DFT results

Task: estimate the HSEsol result for AsPV2O8 (Amm2) (remark: doubtful: it includes the strain energy of another functional's geometry).
Answer: energy of mixing from PVO4 and AsVO4 in the Cmcm structure 7.988 meV/atom